Computed values

DFT (PBEsol) predicts that CsS3YZn (Cmcm) has a strongest infrared line of 196 cm⁻¹, a strength of the strongest infrared line of 820 km/mol per formula unit, a strength per volume of all the infrared lines of 12.51 km/mol per Å³, a share of the strongest infrared line in the strength of all of 42 % and a highest vibration at Γ, without the longitudinal shift of 318 cm⁻¹.

DFT (r2SCAN) predicts that CuGe2P3 (Cc) (temperature: 300) has a lattice thermal conductivity in its best direction at 300 K by the Boltzmann equation in r2SCAN of 40.59 W/(m K), a mean lattice thermal conductivity with one isotope of each element at 300 K by the Boltzmann equation in r2SCAN of 41.48 W/(m K), a share of the heat-carrying phonons' scattering that is by four-phonon collisions at 300 K by the Boltzmann equation in r2SCAN of 8.8 %, a free path beyond which half of the heat is carried at 300 K by the Boltzmann equation in r2SCAN of 306.1 nm, a lattice thermal conductivity along a at 300 K by the Boltzmann equation in r2SCAN of 40.23 W/(m K) and a lattice thermal conductivity along b at 300 K by the Boltzmann equation in r2SCAN of 37.41 W/(m K). In experiments on CuGe2P3 (phase not stated), the thermal conductivity is 3.76 W/(m K) (300 K).

r2SCAN+rVV10 predicts that Cs2MgSnTe4 (I-42m) (temperature: 300) has a lattice thermal conductivity in its best direction at 300 K by the Boltzmann equation in r2SCAN of 1.53 W/(m K), a mean lattice thermal conductivity with one isotope of each element at 300 K by the Boltzmann equation in r2SCAN of 1.04 W/(m K), a share of the heat-carrying phonons' scattering that is by four-phonon collisions at 300 K by the Boltzmann equation in r2SCAN of 9.8 %, a free path beyond which half of the heat is carried at 300 K by the Boltzmann equation in r2SCAN of 13.6 nm, a lattice thermal conductivity along a at 300 K by the Boltzmann equation in r2SCAN of 0.78 W/(m K) and a lattice thermal conductivity along b at 300 K by the Boltzmann equation in r2SCAN of 0.78 W/(m K).

DFT (r2SCAN) predicts that a (30-31) slab of AlCu3 (P6_3/mmc) has a surface energy of 1.61 J/m2.

DFT (r2SCAN) predicts that Al4Zn (I4/m) (spin-orbit: if heavy) has a logarithmic mean energy of the phonons that couple in r2SCAN, with any correction for spin-orbit coupling of 23.0 meV, a London penetration depth without defects in r2SCAN, with any correction for spin-orbit coupling of 20 nm, a coherence length without defects in r2SCAN, with any correction for spin-orbit coupling of 2325 nm and a product of λ and the phonons' mean square energy in r2SCAN, with any correction for spin-orbit coupling of 322 meV².

DFT (r2SCAN) gives Ag2S4SrTi (I-42m) a density of 4.34 g/cm³ and a cohesive energy of 4.20 eV/atom.

rev-vdW-DF2 predicts that Ca11Bi2O11 (C2/m) has a magnetic moment of 0.00 μB/atom.

strained cells' stresses (r2SCAN+rVV10) gives BaCu2SnTe4 (P3121) (temperature: 600, bands: hse06, carriers: electrons, doping: 19) a longitudinal modulus, as AMSET was given it of 61 GPa.

DFT (r2SCAN) predicts that ordered Cs0.5Na0.5Fe2As2 (P4/mmm) has a density of 5.17 g/cm³, an energy above competing phases of 37 meV/atom, a cohesive energy of 3.51 eV/atom and a states at Fermi level of 0.39 per eV per atom.

HSE06, on the structure from r2SCAN, of the electrons alone, at long wavelengths gives Ba3Sc2IrO9 (P-3m1) a refractive index of 2.204 and a birefringence of 0.067.

hybrid DFT (HSE06) predicts that ordered Mg0.75Cd0.25S (P-43m) has a computed band gap of 3.77 eV.

DFT (r2SCAN) predicts that Ac2CTe (R-3m) has a formation energy of -0.87 eV/atom.